DFT results

| Compound | System | Functional | Remark | Vibration frequency of the softest of the three argon modes in a static host [1/cm] | ν_2 of Ar (fixed host, ν_1 ≤ ν_2 ≤ ν_3) [1/cm] | Vibration frequency of the stiffest of the three argon modes in a static host [1/cm] |
|---|---|---|---|---|---|---|
| excess argon atom in a-Ta2N | in one cell, at the most stable site, with nearby atoms Ta 2.65, Ta 2.84, N 2.88, N 2.89, Ta 2.93, N 3.02, Ta 3.10, Ta 3.13, Ta 3.23 Å away | r2SCAN meta-GGA | a most stable site has a host atom moved to another place, and a lower one may have been missed; a learned potential made the glass | 106 | 137 | 192 |